Simulation summary

In3Ag (space group #187), (11-20)-oriented surface, 4.8 Å slab | DFT (PBEsol) | calculated energy band gap: 0.00 eV
B8 aluminum arsenide, point defect N_As, site fraction 1/24 | DFT (LDA) | average DOS within approximately ±0.4 eV of the Fermi level: 0.239 states/eV per atom
Ga5AgCa6 (space group #65), (100)-oriented surface, 7.7 Å slab | hybrid DFT (HSE06) (remark: doubtful: the cells may differ in a second way, such as a distortion that only some of them made, so their differences needn't come from the stated change) | workfunction: 3.41 eV
AlNbO4 (aluminum niobate) (space group #15), neutral point defect V_Nb, supercell of 24 atoms | r²SCAN+D3(BJ) | total spin moment ms of the cell: 5 μB | maximum atom-resolved spin moment: 0.907 μB